DFT results

Crystal; Case; Method; d_min(Zr_ads-Ir_surf) [Å]; d_min(Cl_ads-Ir_surf) [Å]; Largest change in Zr-Cl bond length on adsorption [Å]
ZrCl4 adsorbed on bare Ir(111); coverage 0.98 per nm², intact; r²SCAN+rVV10; 2.52; 2.45; 0.220